1. MnPd2O6 (P-31m): OFR2 net magnetic moment 0.33 μB per atom
2. CoRh(11$\bar{2}$0) (P$\bar{3}$m1), 7.8 Å thick: HISS net magnetic moment 1.70 μB per atom
3. NaCoF3 (Pnma), (100) surface, 8.4 Å film: PBEsol (remark: not the ground state) net magnetic moment 0.60 μB per atom
4. MnNiP (P4/nmm): r²SCAN+rVV10 net magnetic moment 1.24 μB per atom